Crystal  Functional  Remark  Result
cyclo[C(CHCH2)CHCHCHCHCH]* → cyclo[C(CHCH)CHCHCHCHCH]* + H* on Ru(10-11)  harmonic transition-state theory on r²SCAN+rVV10//rev-vdW-DF2  the same calculation in rev-vdW-DF2 missed its lab check on barriers  log10 k_fwd (s⁻¹) at 200 °C 9.7; log10 k_fwd (s⁻¹) at 300 °C 10.3; log10 k_fwd (s⁻¹) at 400 °C 10.7; log10 of the reverse rate constant in s⁻¹ at 300 °C, per site at unit coverages 6.9; log10 of the reaction probability per gas-surface collision at 300 °C 0.0
loss of one H atom from adsorbed HN(CH3)2 to the Mo(110) surface, leaving N(CH3)2* and H*  harmonic transition-state theory on optB88-vdW//rev-vdW-DF2  the same calculation in rev-vdW-DF2 missed its lab check on barriers  log10 k_fwd (s⁻¹) at 200 °C 5.3; log10 k_fwd (s⁻¹) at 300 °C 6.6; log10 k_fwd (s⁻¹) at 400 °C 7.6; log10 of the reverse rate constant in s⁻¹ at 300 °C, per site at unit coverages -0.8; log10 of the reaction probability per gas-surface collision at 300 °C 0.0
reaction SiI* → I* + Si* on Mo/Si-terminated tetragonal MoSi2(110)  harmonic transition-state theory on optB88-vdW//rev-vdW-DF2  the same calculation in rev-vdW-DF2 missed its lab check on barriers; no saddle, as the path falls straight to the products  log10 k_fwd (s⁻¹) at 200 °C 11.8; log10 k_fwd (s⁻¹) at 300 °C 11.9; log10 k_fwd (s⁻¹) at 400 °C 11.9; log10 of the reverse rate constant in s⁻¹ at 300 °C, per site at unit coverages 8.4
the reaction CCCCC* → CCC* + C2* on Rh(111)  harmonic transition-state theory on optB88-vdW//rev-vdW-DF2  the same calculation in rev-vdW-DF2 missed its lab check on barriers  log10 k_fwd (s⁻¹) at 200 °C -3.9; log10 k_fwd (s⁻¹) at 300 °C -1.0; log10 k_fwd (s⁻¹) at 400 °C 1.0; log10 of the reverse rate constant in s⁻¹ at 300 °C, per site at unit coverages 1.5